formula  case  functional  mean in-plane stress, positive in tension [N/m]
HfSeO  2D sheet, +2% biaxial strain in its plane  DFT-PBEsol  2.944